DFT results

When the reaction Al* + F* + HCl(g) → AlCl* + HF(g) at a top Al atom (originally bonded to 3 O and 3 F) on fluorinated α-Al2O3(0001), with 15.3 F per nm² (1.37 nm² cell) is calculated with ωB97M-V//r²SCAN+rVV10 (remark: not checked against measurements), the energy change on ligand uptake is 1.07 eV.
When the reaction MoO2Cl2 → MoO2Cl* + Cl* at a full inhibitor layer of HCOOH (bound by HCOOH → CHO2* + ½ H2; 7.2 per nm²) on clean Mo(110) (supercell area 1.54 nm², p_gas = 10 Pa) is calculated with transition-state theory on r²SCAN+rVV10 (remark: not checked against measurements; the adsorbed precursor is ionized, so this holds only at about one per cell; the top may be a constrained point on the way into the layer; with estimated vibrations), the log₁₀ of the Arrhenius prefactor for the surface reaction starting from the adsorbed state, in s⁻¹, at 400 °C is 11.5 and the log10 k_fwd (k_fwd in s⁻¹, adsorbed reactant) at 400 °C is -0.3.
We ran RPBE//rev-vdW-DF2 on WO2I(a) → WO2(a) + I(a) on the Si-terminated (112) face of the tetragonal polymorph of WSi2 (remark: this method puts whole depositions too far uphill; the surface itself rearranges) and found that its ΔE_r (each adsorbed species calculated separately) is -0.06 eV.
We ran DFT-LDA on 5-layer WS2 with AbA BaB AcA CbC BcB stacking (atomic planes listed from the bottom, A/B/C for anions and a/b/c for cations) (remark: not checked against measurements; the LDA lacks long-range dispersion) and found that its interlayer binding energy per interface is 12.39 meV/Å².
When Ge [#227] (tensile axis ∥ [221], all other σ_ij = 0) is calculated with r2SCAN meta-GGA, the d(Ge–Ge) (most elongated Ge–Ge bond, tensile strain ε = 12.5%) is 2.663 angstrom, the d(Ge–Ge) (most elongated Ge–Ge bond, tensile strain ε = 15%) is 2.706 angstrom, the d(Ge–Ge) (most elongated Ge–Ge bond, tensile strain ε = 17.5%) is 2.755 angstrom, the d(Ge–Ge) (most elongated Ge–Ge bond, tensile strain ε = 20%) is 2.795 angstrom, the d(Ge–Ge) (most elongated Ge–Ge bond, tensile strain ε = 22.5%) is 2.853 angstrom and the d(Ge–Ge) (most elongated Ge–Ge bond, tensile strain ε = 25%) is 2.907 angstrom.
When SO2 on clean Ir(111) (0.98 intact molecules per nm²) is calculated with r²SCAN+rVV10, the E_def(surface) is 0.21 eV, the ΔE_def of the adsorbate is 0.30 eV, the adsorbate-surface interaction energy E_int at the adsorbed geometry is -2.58 eV, the nonlocal dispersion contribution to the adsorption energy is -0.33 eV, the adsorption-induced change in zero-point energy is 0.06 eV and the maximum adsorbate vibrational wavenumber (harmonic approximation) is 1249 cm^-1.
We ran B2GP-PLYP-D3(BJ)//ωB97X-D3(BJ) on the gas-phase dissociative ionization e⁻ + GeCl(NMe2) → Ge(NMe2) + Cl⁺ + 2 e⁻ (remark: not checked against measurements) and found that its reaction threshold energy from thermochemistry at 0 K is 17.06 eV.
We ran rev-vdW-DF2 on the reaction OH* → H* + O* on Ni-terminated δ-Ni2Si(100) (axes b < a < c) (remark: this method missed its lab check) and found that its forward activation barrier from the adsorbed reactant is 1.19 eV.
We ran PBEsol on HSE06 geometries on Ti on Si's site next to interstitial H in beta-Si3N4 [P63/m] (charge 0, spin 1/2, about Cs symmetry, nucleus: Si with 4 N at 1.67 to 1.75 Å, 3.02 Å from the atom with the most spin, mean of 2 alike) and found that its Voronoi spin population of the atom is 0.007 electrons.
We ran r2SCAN meta-GGA on P on Si's site in HfSiO4 [I41/amd] (charge +1, D2d symmetry, atom: the defect's P, with 4 O as neighbours) and found that its on-site force constant along the stiffest axis (all other atoms fixed) is 74.4 eV/Å², its on-site force constant along the intermediate principal axis (all other atoms fixed) is 56.6 eV/Å² and its minimum principal value of the onsite force-constant tensor Φ_ii (all other atoms clamped) is 56.6 eV/Å².
When gaseous SiF4(NMe3)⁺ (doublet, in loosely held pieces, cation of: tetrafluoro(trimethylamine)silicon) is calculated with ωB97X-D3(BJ), the Hirshfeld charge on Si is 0.70 e, the lowest Hirshfeld partial charge on any F atom is -0.18 e, the maximum Hirshfeld atomic charge q_max(F) is -0.16 e, the Hirshfeld spin population on the Si atom is 0.00 and the Hirshfeld atomic spin population of each F is 0.00.
When the reactant-side complex (WCl5 + HOSiH2OSiH2OH → W(OSiH2OSiH2OH)Cl4 + HCl, gas phase) (doublet; path: proton relay through the neighboring OH; second reactant: a molecular model of a pair of neighbouring silanols; surface modeled: silica) is calculated with PBE0-D3(BJ)//ωB97X-D3(BJ) (remark: not checked against measurements; strong spin-orbit coupling is left out), the enthalpy change from the free reactants at 298 K is -83.4 kJ mol⁻¹.
When gaseous Mo(PMe3)2 (name: bis(trimethylphosphine)molybdenum) is calculated with ωB97M-V//ωB97X-D3(BJ) (remark: the singlet is spin-contaminated, so the true gap may differ much), the singlet energy relative to the quintet (without ZPE) is 0.83 eV.
We ran PBEsol on HSE06 geometries on the oxygen vacancy in rock-salt MgO (charge +1, spin 1/2, about Oh symmetry, nucleus: Mg with 6 O at 2.09 to 2.14 Å, 2.91 Å from the atom with the most spin, mean of 24 alike) (remark: the isotropic part lacks core polarization) and found that its isotropic part of the ²⁵Mg hyperfine tensor is -0.65 MHz and its b(²⁵Mg) = (A∥ − a)/2 is -0.05 MHz.
When gaseous Ir(NO) (name: nitrosyliridium) is calculated with ωB97M-V//ωB97X-D3(BJ) (remark: not checked against measurements), the vertical EA is 1.29 eV, the adiabatic electron affinity EA_ad is 1.37 eV and the vertical electron detachment energy of the anion is 1.62 eV.
We ran detailed balance with unit sticking on RPBE//rev-vdW-DF2 on cyclo[CH2CH2CH2CHCH] adsorbed on Ni/Si-terminated NiSi(010) (axes b < a < c) (remark: the same calculation in rev-vdW-DF2 missed its lab check on binding energies) and found that its lg(k_des/s⁻¹) at T = 200 °C is 10.0, its lg(k_des/s⁻¹) at T = 300 °C is 11.4 and its lg(k_des/s⁻¹) at T = 400 °C is 12.4.
When an O atom (neighbours Ga at 1.90 Å (which has 5 O), In at 2.04 Å (5 O), In at 2.15 Å (6 O), Zn at 2.36 Å (4 O); 2.34 Å from the defect) at interstitial H (charge -1; as H on metal; nearest metals Zn at 1.6 Å, Zn at 1.7 Å, In at 2.9 Å, In at 3.1 Å and Zn at 3.3 Å) in In-Ga-Zn oxide (amorphous, 2:1:3 metal atomic ratio) is calculated with LAK ΔSCF on r²SCAN geometries (remark: not checked against measurements; a learned potential made the glass; usually not the lowest form at this charge; without the cell's charged background, about 0.2 eV higher per unit of positive charge), the core-electron binding energy shift ΔCEBE of O 1s from the O mean in the defect-free film is -0.14 eV.
We ran LAK on r²SCAN geometries on the P42/mnm phase of SnO2 in which hydrogen substitutes for 1.04% of the oxygen atoms (5.7×10²⁰ dopants per cm³) (periodic neutral impurities, r2SCAN lattice of the undoped host, spin-orbit coupling neglected) (remark: not checked against measurements) and found that its Fermi energy measured from the bottom of the conduction band in the dopant-free host with as many added electrons and a uniform neutralizing background is 0.862 eV.
We ran HSE06 hybrid DFT on Zn on Si's site in α-quartz SiO2 [P3221] (net spin 0 μB at charge 0 and 1 μB at charge -1) (remark: a lower electronic state was found; such energies were too low in their lab check) and found that its vertical emission energy for radiative capture of an electron by the defect in charge state 0 is 0.33 eV, its optical ionization energy (vertical) for electron detrapping from charge -1 is 7.31 eV, its E_em^vert (h⁺ capture, initial q = -1) is 0.52 eV and its vertical excitation energy from the VBM to the defect level, initial charge state 0 is 7.49 eV.
When the reaction Rh(CH3)F5* → RhF5* + CH3* on Al/Rh-terminated RhAl(110) is calculated with RPBE//rev-vdW-DF2 (remark: the barrier may be far too high, as the path may not begin at the reactant's lowest pose; only an estimate, as no saddle converged), the forward activation barrier from the adsorbed reactant is 1.15 eV.
When anion dissociation (RhH(CO)⁻ → Rh(CO)⁻ + H, gas phase) is calculated with ωB97M-V//ωB97X-D3(BJ) (remark: not checked against measurements; unsure, as CCSD(T) disagrees), the ΔE of dissociation at 0 K is 3.05 eV.
When an In atom (bonded to 5 O; to 6 O without the defect; 2.79 Å from the defect) at interstitial H (charge +1; as a hydroxyl; nearest metals Ga at 2.4 Å, In at 2.6 Å, In at 2.8 Å, Zn at 2.9 Å and Ga at 3.1 Å) in a-InGaZnO4 (cooling rate 270 K/ps) is calculated with r2SCAN meta-GGA (remark: such values missed their lab check, which had only other elements; a learned potential made the glass), the ¹¹⁵In quadrupolar coupling constant C_Q is -280 MHz and the EFG asymmetry parameter η is 0.42.
When the reaction H(g) → H(surface) on initially bare diamond(100), with symmetric dimers (2×1), after adsorbing 4.0 H per nm² (1.01 nm² cell) is calculated with RPBE//r²SCAN+rVV10 (remark: r2SCAN+rVV10 missed its lab check on metals; r2SCAN+rVV10's magnetism here may be an artefact), the integral reaction energy at this coverage, averaged from zero coverage is -4.16 eV.
When HfO2:Ba (Pca2₁, 3.12% cation-site substitution, 1.56% of O sites vacant for charge balance) (film orientation (001), +2% biaxial strain, single quasi-random Hf31BaO63 supercell, lowest unconstrained path located for switching 32 formula units) is calculated with r2SCAN meta-GGA (remark: not checked against measurements; the path passes a structure below both polar states; its saddle is one of uniform reversal), the polarization switching barrier is 17.1 meV per formula unit.